First-principles data

## amorphous multicomponent oxide with In, Ga and Zn cations in a mole ratio of 2:3:1, Ga atom (with a share of the trapped electrons; neighbours O at 1.92, 1.92, 1.96 and 2.02 Å; nearest metal Ga at 2.65 Å; 2.22 Å from the defect) at an O vacancy holding one H (charge -1; as H on metal; the missing O was bonded to 1 In and 2 Ga; nearest metals Ga at 2.0 Å, In at 2.1 Å, Ga at 2.2 Å, Ga at 2.6 Å and Ga at 3.4 Å)
HSE06 ΔSCF on r2SCAN geometries results
remark: not checked against measurements; a learned potential made the glass; it may ionize in a larger cell; metals trap two of the electrons, and in HSE06 such forms are almost never as stable as charge +1; without the cell's charged background, about 0.2 eV higher per unit of positive charge
ΔE$_B$(Ga 2p) with respect to the pristine-film Ga average: -1.06 eV

## beta-gallia, defect pair of N on the O site and N on the O site, charge +2, on the O site with 3 Ga at 1.84 to 1.94 Å, atom: Ga with 3 O at 1.81 to 1.84 Å and 1 N at 1.99 Å, 2.0 Å from the defect
r2SCAN ΔSCF results
remark: such values missed their lab check, which had only other elements
Ga 2p XPS chemical shift vs. the equivalent site in the defect-free crystal: 0.75 eV
Ga 2p binding energy minus its site-averaged value in the defect-free lattice: 0.79 eV
initial-state Ga 2p binding-energy shift with respect to the corresponding site in the pristine crystal: 0.97 eV
core-hole screening component of the gallium 2p XPS chemical shift vs. the same crystallographic site in the defect-free crystal: -0.22 eV

## amorphous indium gallium oxide with an atomic In:Ga ratio of 1:2, Ga atom (neighbours O at 1.81, 1.84, 1.93 and 2.14 Å; H at 1.72 Å; nearest metal Ga at 2.78 Å; 1.72 Å from the defect) at an O vacancy holding one H (charge +1; as H on metal; the missing O was bonded to 4 Ga; nearest metals Ga at 1.8 Å, Ga at 2.0 Å, Ga at 2.2 Å, Ga at 2.2 Å and Ga at 3.3 Å)
HSE06 ΔSCF on r2SCAN geometries results
remark: not checked against measurements; a learned potential made the glass; without the cell's charged background, about 0.2 eV higher per unit of positive charge
ΔE$_B$(Ga 2p) with respect to the pristine-film Ga average: 0.03 eV

## amorphous In-Ga-Zn oxide (In:Ga:Zn = 1:2:1), Ga atom (with a share of the trapped electrons; neighbours O at 1.88, 1.91, 1.98 and 2.15 Å; nearest metal In at 2.79 Å; 3.64 Å from the defect) at interstitial H (charge -1; as a hydroxyl; nearest metals Zn at 2.5 Å, Zn at 2.5 Å, Zn at 2.5 Å, Ga at 3.2 Å and Ga at 3.2 Å)
HSE06 ΔSCF on r2SCAN geometries results
remark: not checked against measurements; a learned potential made the glass; metals trap two of the electrons, and in HSE06 such forms are almost never as stable as charge +1; includes a lasting rearrangement of the glass; without the cell's charged background, about 0.2 eV higher per unit of positive charge
ΔE$_B$(Ga 2p) with respect to the pristine-film Ga average: -0.39 eV

## amorphous multicomponent oxide with In, Ga and Zn cations in a mole ratio of 4:2:3, Ga atom (neighbours O at 1.85, 1.85 and 1.89 Å; H at 1.60 Å; nearest metal Zn at 2.89 Å; 1.6 Å from the defect) at interstitial H (charge -1; as H on metal; nearest metals Ga at 1.6 Å, Zn at 2.0 Å, In at 2.7 Å, Zn at 3.0 Å and Zn at 3.3 Å)
HSE06 ΔSCF on r2SCAN geometries results
remark: not checked against measurements; a learned potential made the glass; usually not the lowest form at this charge; without the cell's charged background, about 0.2 eV higher per unit of positive charge
ΔE$_B$(Ga 2p) with respect to the pristine-film Ga average: -0.27 eV

## amorphous InGaZnO4 of low density (4.75 g/cm³), Ga atom (with a share of the trapped electrons; neighbours O at 1.86, 1.87 and 2.00 Å; nearest metal In at 2.77 Å; 1.63 Å from the defect) at an O vacancy (charge 0; the missing O was bonded to 1 In and 1 Ga; nearest metals In at 1.6 Å, Ga at 1.6 Å, In at 3.2 Å, Zn at 3.6 Å and Ga at 3.8 Å)
LAK ΔSCF on r2SCAN geometries results
remark: not checked against measurements; a learned potential made the glass
ΔE$_B$(Ga 2p) with respect to the pristine-film Ga average: -0.09 eV

## amorphous InGaZnO$_4$ with an amorphous HfO$_2$ overlayer, Ga atom (bonded to 4 O at 1.82 to 1.88 Å; 2.7 Å from the defect's centre; 5.8 Å into the amorphous InGaZnO4 from the interface) at an O vacancy (charge +2; 6.5 Å into the amorphous InGaZnO4 from the interface) in a stack
r2SCAN ΔSCF on HSE06 geometries results
remark: atoms' shifts narrowly missed their lab check; one small model of the interface
Ga 2p core-level shift with respect to the mean binding energy in the interior of a-InGaZnO$_4$ without the defect: 0.78 eV

## amorphous multicomponent oxide with In, Ga and Zn cations in a mole ratio of 1:3:2, Ga atom (with a share of the trapped electrons; neighbours O at 1.83, 1.97 and 2.02 Å; nearest metal In at 2.64 Å; 2.2 Å from the defect) at an O vacancy holding one H (charge -1; as H on metal; the missing O was bonded to 1 In and 3 Ga; nearest metals Ga at 1.8 Å, Ga at 2.2 Å, In at 2.2 Å, Ga at 2.4 Å and Ga at 3.0 Å)
LAK ΔSCF on r2SCAN geometries results
remark: not checked against measurements; a learned potential made the glass; metals trap two of the electrons, and in HSE06 such forms are almost never as stable as charge +1; includes a lasting rearrangement of the glass; without the cell's charged background, about 0.2 eV higher per unit of positive charge
ΔE$_B$(Ga 2p) with respect to the pristine-film Ga average: -0.42 eV

## CuAu-I ordered InGaAs2 in P-4m2, In on As's site, In and Ga in alternate (001) planes (the real alloy is mostly random), charge 0, atom: Ga with 3 As at 2.46 to 2.48 Å and 1 In at 2.53 Å, 2.5 Å from the defect
HSE06 ΔSCF on r2SCAN geometries results
remark: such values missed their lab check, which had only other elements; one k-point can split like atoms by about 0.3 eV
Ga 2p XPS chemical shift relative to the defect-free host: -0.54 eV

## MgO in Fm-3m, Ga on Mg's site, charge -1, atom: Ga with 6 O at 2.30 to 2.32 Å and 8 Mg at 2.96 to 2.97 Å, part of the defect
PBEsol ΔSCF on r2SCAN geometries results
remark: such values missed their lab check, which had only other elements
Ga 2p core-level binding energy shift relative to substitutional Ga on the Mg site in charge state +1: -2.57 eV

## amorphous gallium zinc oxide with an atomic Ga:Zn ratio of 2:1, Ga atom (neighbours O at 1.83, 1.84, 1.86 and 1.92 Å; nearest metal Zn at 2.95 Å; 2.43 Å from the defect) at interstitial H (charge +1; as a hydroxyl; nearest metals Ga at 2.4 Å, Zn at 2.5 Å, Ga at 2.7 Å, Ga at 2.8 Å and Zn at 2.8 Å)
LAK ΔSCF on r2SCAN geometries results
remark: not checked against measurements; a learned potential made the glass; without the cell's charged background, about 0.2 eV higher per unit of positive charge
ΔE$_B$(Ga 2p) with respect to the pristine-film Ga average: 0.66 eV

## wurtzite gallium(III) nitride in P6$_3$mc, defect pair of P on the N site and a N monovacancy, charge +1, atom: Ga with 2 N at 1.95 to 1.96 Å and 1 P at 2.22 Å, 1.7 Å from the defect
PBEsol ΔSCF on r2SCAN geometries results
remark: such values missed their lab check, which had only other elements
Ga 2p XPS chemical shift relative to the defect-free host: 0.36 eV

## amorphous In-Ga-Zn oxide (In:Ga:Zn = 4:1:1), Ga atom (neighbours O at 1.88, 1.88, 1.89, 1.98 and 2.07 Å; nearest metal In at 3.03 Å), defect-free, quenched sample 1
HSE06 ΔSCF on r2SCAN geometries results
remark: not checked against measurements; a learned potential made the glass
ΔE$_B$(Ga 2p) with respect to the pristine-film Ga average: -0.21 eV

## amorphous In$_3$GaZn$_2$O$_8$ with an amorphous Al$_2$O$_3$ overlayer, Ga atom (bonded to 5 O at 1.85 to 2.01 Å; 1.9 Å from the defect's centre; 0.8 Å into the amorphous In3GaZn2O8 from the interface) at an O vacancy (charge +2; 0.1 Å into the amorphous In3GaZn2O8 from the interface) in a stack
r2SCAN ΔSCF on HSE06 geometries results
remark: atoms' shifts narrowly missed their lab check; one small model of the interface; includes a wider rearrangement of the stack; atoms move off their sites
Ga 2p core-level shift with respect to the mean binding energy in the interior of a-In$_3$GaZn$_2$O$_8$ without the defect: -0.02 eV

## amorphous indium gallium oxide with an atomic In:Ga ratio of 1:5, Ga atom (with a share of the trapped electrons; neighbours O at 1.92, 1.93, 2.00 and 2.15 Å; nearest metal Ga at 2.44 Å; 1.85 Å from the defect) at an O vacancy (charge 0; the missing O was bonded to 3 Ga; nearest metals Ga at 1.5 Å, Ga at 1.8 Å, Ga at 2.1 Å, Ga at 3.2 Å and Ga at 3.5 Å)
HSE06 ΔSCF on r2SCAN geometries results
remark: not checked against measurements; a learned potential made the glass
ΔE$_B$(Ga 2p) with respect to the pristine-film Ga average: -0.67 eV

## amorphous multicomponent oxide with In, Ga and Zn cations in a mole ratio of 1:1:2, Ga atom (neighbours O at 1.87, 1.88, 1.89, 1.93 and 2.15 Å; nearest metal Ga at 3.10 Å), non-defective cell, melt-quench realization 4
HSE06 ΔSCF on r2SCAN geometries results
remark: not checked against measurements; a learned potential made the glass
ΔE$_B$(Ga 2p) with respect to the pristine-film Ga average: -0.11 eV

## amorphous indium gallium oxide with an atomic In:Ga ratio of 1:1, Ga atom (with a share of the trapped electrons; neighbours O at 1.92, 1.99, 2.06 and 2.16 Å; nearest metal Ga at 2.56 Å; 1.7 Å from the defect) at an O vacancy (charge 0; the missing O was bonded to 1 In and 2 Ga; nearest metals Ga at 1.7 Å, Ga at 1.7 Å, In at 2.5 Å, In at 2.9 Å and Ga at 3.2 Å)
r2SCAN ΔSCF results
remark: not checked against measurements; a learned potential made the glass
ΔE$_B$(Ga 2p) with respect to the pristine-film Ga average: -0.39 eV

## amorphous gallium zinc oxide with an atomic Ga:Zn ratio of 1:2, Ga atom (neighbours O at 1.85, 1.86 and 1.93 Å; H at 1.54 Å; nearest metal Zn at 3.15 Å; 1.54 Å from the defect) at an O vacancy holding one H (charge +1; as H on metal; the missing O was bonded to 2 Ga and 2 Zn; nearest metals Ga at 1.7 Å, Zn at 2.5 Å, Zn at 2.7 Å, Zn at 3.4 Å and Ga at 3.6 Å)
HSE06 ΔSCF on r2SCAN geometries results
remark: not checked against measurements; a learned potential made the glass; includes a lasting rearrangement of the glass; without the cell's charged background, about 0.2 eV higher per unit of positive charge
ΔE$_B$(Ga 2p) with respect to the pristine-film Ga average: 0.17 eV

## amorphous Al2O3 on amorphous InGa3Zn2O8, Ga atom (bonded to 4 O at 1.85 to 2.00 Å; 1.8 Å from the defect's centre; 0.8 Å into the amorphous Al2O3 from the interface) at an O vacancy with added 2 H (charge +4; 0.7 Å into the amorphous InGa3Zn2O8 from the interface) in a stack
HSE06 ΔSCF results
remark: atoms' shifts narrowly missed their lab check; one small model of the interface; includes a wider rearrangement of the stack; the passivant doesn't stay bonded at the defect; includes this model's interface dipole
Ga 2p core-level shift with respect to the mean binding energy in the interior of a-InGa$_3$Zn$_2$O$_8$ without the defect: 1.63 eV

## ordered Hf$_{0.5}$Zr$_{0.5}$O$_2$ in Pc, defect pair of Ga on the Hf site and an O monovacancy, polar orthorhombic phase, Hf and Zr in alternate (001) planes, charge +1, on the O site with 2 Hf at 2.04 to 2.14 Å and 1 Zr at 2.17 Å, atom: Ga with 6 O at 1.89 to 2.46 Å, part of the defect
r2SCAN ΔSCF results
remark: such values missed their lab check, which had only other elements
Ga 2p core-level binding energy shift relative to substitutional Ga on the Hf site in charge state -1: 0.27 eV
Ga 2p BE shift due to initial-state effects, relative to the Ga-on-Hf defect at q = -1: 0.26 eV
final-state screening term in ΔE$_B$(Ga 2p) relative to Ga_Hf(q = -1): 0.01 eV

## α-Al2O3 in R-3c, Ga on Al's site next to a vacancy of O, charge 0, atom: Ga with 4 O at 1.96 to 2.23 Å, part of the defect
r2SCAN ΔSCF results
remark: such values missed their lab check, which had only other elements
Ga 2p core-level binding energy shift relative to substitutional Ga on the Al site in charge state 0: -0.44 eV
Ga 2p BE shift due to initial-state effects, relative to the Ga-on-Al defect at q = 0: 0.07 eV
final-state screening term in ΔE$_B$(Ga 2p) relative to Ga_Al(q = 0): -0.51 eV

## amorphous indium gallium oxide with an atomic In:Ga ratio of 3:1, Ga atom (with a share of the trapped electrons; neighbours O at 1.82, 1.88 and 2.00 Å; H at 1.55 Å; nearest metal Ga at 2.76 Å; 1.55 Å from the defect) at an O vacancy holding one H (charge -1; as H on metal; the missing O was bonded to 1 In and 2 Ga; nearest metals Ga at 1.7 Å, Ga at 1.9 Å, In at 2.0 Å, In at 3.2 Å and Ga at 3.2 Å)
r2SCAN ΔSCF results
remark: not checked against measurements; a learned potential made the glass; it may ionize in a larger cell; metals trap two of the electrons, and in HSE06 such forms are almost never as stable as charge +1; without the cell's charged background, about 0.2 eV higher per unit of positive charge
ΔE$_B$(Ga 2p) with respect to the pristine-film Ga average: -0.09 eV

## amorphous multicomponent oxide with In, Ga and Zn cations in a mole ratio of 10:1:1, Ga atom (with a share of the trapped electrons; neighbours O at 1.84, 1.89 and 1.92 Å; nearest metal In at 2.57 Å; 2.71 Å from the defect) at interstitial H (charge -1; as a hydroxyl; nearest metals In at 2.6 Å, Ga at 2.7 Å, In at 2.7 Å, In at 3.1 Å and Zn at 3.2 Å)
r2SCAN ΔSCF results
remark: not checked against measurements; a learned potential made the glass; metals trap two of the electrons, and in HSE06 such forms are almost never as stable as charge +1; includes a lasting rearrangement of the glass; without the cell's charged background, about 0.2 eV higher per unit of positive charge
ΔE$_B$(Ga 2p) with respect to the pristine-film Ga average: -0.25 eV

## zinc-blende gallium(III) arsenide in F$\bar{4}$3m, defect pair of an As monovacancy and interstitial H, charge 0, atom: Ga with 3 As at 2.49 to 2.69 Å and 1 Ga at 2.79 Å, 2.0 Å from the defect
HSE06 ΔSCF on r2SCAN geometries results
remark: such values missed their lab check, which had only other elements; one k-point can split like atoms by about 0.3 eV
Ga 2p XPS chemical shift relative to the defect-free host: -0.18 eV